a fit to the RPA's screening (on r²SCAN's bands) predicts that MgSc2O4 (Pnma, No. 62) has a screening parameter of 1.41 Å⁻¹.

a fit to the RPA's screening (on r²SCAN's bands) predicts that Zn(OH)2 (P212121) has a screening parameter of 1.32 Å⁻¹.